Computed values

With hybrid DFT (HSE06), we obtain for the (001) Mo5 Nb6 Ru1 surface (space group Immm) (20.3 Å film) a work function of 4.57 eV. With hybrid DFT (HSE06), we obtain for a (100) film of SrPtAuSn2 (about 9 Å thick (on the ordered crystal's own axes), with Ge for the outermost Sn) a work function of 4.03 eV. Calculations on the (110) surface of Ti2MoSb (space group P4/mmm) (9.6 Å film) with optB88-vdW yield a work function of 4.56 eV. Calculations on the (100) P2 Pr1 Ru2 surface (space group I4/mmm) (6.0 Å film) with DFT (PBEsol) yield a work function of 3.99 eV. With optB88-vdW, we obtain for a (110) film of Al1 Pt1 (about 9 Å thick, with Si for the outermost Al) a work function of 5.13 eV. With hybrid DFT (HSE06), we obtain for a (100) film of N5 Zr4 (about 11 Å thick) a work function of 2.15 eV. Calculations on the (111) Ag3 Au1 In8 surface (space group Pm-3m) (3.8 Å film) with DFT (PBEsol) yield a work function of 4.22 eV. Calculations on a (100) film of Ga2 V3 (about 10 Å thick, with In for the outermost Ga) with HISS yield a work function of 4.43 eV. Calculations on the (11-20) Ba1 Cu2 Rh1 surface (space group R-3m) (4.3 Å film) with hybrid DFT (HSE06) (remark: doubtful) yield a work function of 3.30 eV. Calculations on the (10-10) surface of Sc2Au3In (space group P-3m1) (12.3 Å film) with r²SCAN+SOC yield a work function of 4.05 eV. Calculations on the (10-10) surface of Rb3K2AgSb2 (space group R-3m) (8.7 Å film) with DFT (PBEsol) yield a work function of 2.36 eV. Calculations on the neutral Se vacancy in a sheet of Pd1 Pt1 Se1 Te3 (24-atom cell) with hybrid DFT (HSE06) (remark: doubtful) yield a work function of 5.55 eV. Calculations on the (100) Ni1 Pt2 Zn1 surface (space group I4/mmm) (3.9 Å film) with r²SCAN+SOC yield a work function of 5.06 eV. With HSEsol, we obtain for the (100) Pt4 Rh3 Ru2 surface (space group C2/m) (5.5 Å film) a work function of 5.12 eV. With DFT (r2SCAN), we obtain for the (100) Ga1 In6 Sn2 surface (space group C2/m) (18.6 Å film) a work function of 4.09 eV. Calculations on the (11-20) Al2 Cu3 Pt2 surface (space group R3m) (6.9 Å film) with DFT (PBEsol) yield a work function of 4.69 eV. Calculations on the (001) Co1 Mn1 Ni2 Pt2 surface (space group P2/m) (12.7 Å film) with HISS yield a work function of 4.57 eV. Calculations on a (10-10) film of Al1 Ba1 Cu2 (about 7 Å thick (on the ordered crystal's own axes), with Ag for the outermost Cu) with DFT (r2SCAN) yield a work function of 3.02 eV. Calculations on the (100) S1 Zn2 Zr4 surface (space group C2/m) (8.9 Å film) with hybrid DFT (HSE06) yield a work function of 3.63 eV. With vdW-DF-cx, we obtain for the (010) surface of Co2Pt2NiAl (space group C2/m) (3.7 Å film) a work function of 4.84 eV. With r²SCAN+SOC, we obtain for the (110) surface of Nb3In (space group P4/mmm) (4.8 Å film) a work function of 4.58 eV. With HISS+SOC, we obtain for the (100) Cu3 Pd1 surface (space group I4/mmm) (9.2 Å film) (remark: doubtful: the k-mesh, or the interpolation on it, may be too coarse) a work function of 4.57 eV. With hybrid DFT (HSE06), we obtain for the (110) V1 W8 surface (space group I4/mmm) (19.9 Å film) a work function of 4.89 eV. With DFT (LDA), we obtain for a (110) film of Co2 Pt1 (about 7 Å thick ({100} on the underlying cubic axes), with Rh for the outermost Co) a work function of 5.62 eV.